{"formula": "(2×1) Si(001) with H termination everywhere else", "case": "band of the bend of SiH bonded to Ge and two Si (2 modes per cell) at the reacting site after the step Cl* + H* → HCl(g) (with one atom from each of two neighbouring top atoms that aren't dimerised (SiH-Cl and GeH-H); each site atom also has an outer H), 2.4 nm² cell", "xc": "r²SCAN+rVV10", "remark": "the product may have lower forms", "min. harmonic freq. in the band [cm⁻¹]": 611, "position of the band's highest-lying mode in the harmonic approximation [cm⁻¹]": 625}